Within r2SCAN meta-GGA, tetragonal PdF₂ (remark: without LO-TO splitting) is found to have a highest Γ-point phonon frequency of 423 cm^-1.